Simulation summary

Calculations on the recoil ejection of Mo from the surface of initially clean Mo(100) with 5.1 N atoms added per nm² (one trajectory following a 7.589 eV push of Mo directly away from the surface along its normal, 9 Mo-Mo and 2 Mo-N bonds holding it, 0.44 Å beneath the uppermost atom, 0.79 nm² cell at 0 K) with r²SCAN molecular dynamics yield a rise of the Mo (at 14.81 fs) of 0.56 Å, a rise of the Mo (at 28.15 fs) of 1.00 Å, a rise of the Mo (at 47.8 fs) of 1.56 Å, a rise of the Mo (at 70.25 fs) of 2.05 Å, a rise of the Mo (at 98.32 fs) of 2.52 Å and a rise of the Mo (at 137.62 fs) of 3.02 Å.